Relaxed structures from a DFT study of the recoil ejection of Br from the surface of initially bare amorphous InGaZnO4, then modified (added HBr: 0.9 per nm²)

They can include metastable forms, forms that only their symmetry keeps from distorting, and reference structures, such as a clean host or a free molecule. Many lattices were held, and may come from another functional. Learned potentials proposed many of the starting structures, and made any amorphous part.

A slab (1 Br, 12 Ga, 7 H, 12 In, 51 O and 12 Zn atoms), relaxed in r2SCAN with the first 49 atoms held:
95
Lattice="10.829 0 0 0.3179 10.7511 0 0 0 25.9" pbc="T T F"
H 6.159 1.301 2.038
H 9.985 6.903 2
O 6.706 1.677 2.732
H 1.831 8.44 2.737
O 10.09 6.826 2.95
O 8.868 9.608 3.05
H 6.772 5.285 3.134
O 2.513 8.651 3.381
H 3.297 10.146 3.561
Zn 3.717 7.121 3.902
Zn 6.086 3.032 4.03
O 6.423 4.947 3.963
O 2.601 5.678 4.016
In 7.698 0.346 4.124
Zn 0.766 6.134 4.088
Ga 9.493 8.29 4.071
O 3.888 10.652 4.162
O 5.386 7.717 4.442
O 4.489 2.702 5.114
O 0.259 7.92 5.051
O 1.716 3.176 5.243
Zn 1.709 9.127 5.236
Ga 4.83 9.322 5.173
O 7.258 2.042 5.269
In 2.622 1.39 5.402
H 9.552 5.044 5.396
O 10.501 5.272 5.447
O 6.345 10.305 5.376
O 8.415 7.617 5.45
In 3.377 4.463 5.578
In 6.727 6.307 5.645
O 9.246 10.389 5.787
O 0.994 0.127 5.881
O 3.435 8.629 6.243
In 5.629 1.426 6.6
O 8.09 4.944 6.619
O 4.987 5.459 6.582
Ga 10.218 0.599 6.681
O 9.913 2.411 6.734
Zn 8.079 2.971 6.749
In 10.23 7.105 6.838
In 7.68 9.351 6.783
In 0.573 3.853 6.89
O 3.678 0.929 7.12
O 2.184 5.177 7.183
Zn 4.381 7.154 7.381
O 6.287 7.765 7.385
O 6.467 2.804 7.964
Zn 2.419 8.977 7.968
O 6.542 0.06 8.024
O 0.597 8.432 7.963
O 10.432 5.517 8.215
O 8.806 8.276 8.208
Zn 5.685 4.558 8.294
Ga 8.683 4.992 8.426
O 9.953 0.28 8.515
O 1.485 2.483 8.48
Ga 2.924 1.269 8.799
O 3.243 7.333 8.928
Ga 10.192 9.231 9.101
In 2.37 5.439 9.218
O 7.141 5.662 9.172
Ga 7.119 7.529 9.152
O 9.011 3.403 9.332
O 2.87 10.267 9.285
In 10.595 1.968 9.638
O 4.254 4.609 9.623
In 6.372 1.13 9.724
O 4.322 1.721 9.95
O 5.79 8.437 10.273
Zn 3.879 8.423 10.453
O 8.352 7.808 10.615
O 1.259 4.719 10.848
O 10.659 9.619 10.835
Ga 4.71 3.346 10.877
Zn 1.808 10.292 10.937
O 1.281 1.419 11.049
O 6.516 2.895 10.962
Ga 8.245 3.399 11.049
O 7.554 10.672 11.275
O 9.416 2.041 11.527
Ga 7.067 8.925 11.561
O 2.471 8.671 11.722
O 8.826 4.975 11.846
Zn 9.109 0.142 11.855
Ga 10.71 5.12 12.008
In 1.998 3.004 12.059
Ga 8.571 6.85 12.209
Zn 0.674 8.383 12.315
O 3.867 3.456 12.468
O 10.437 6.825 12.588
H 10.425 2.947 12.887
O 0.27 3.632 13.132
O 7.339 7.881 13.054
Br 10.496 10.073 13.904
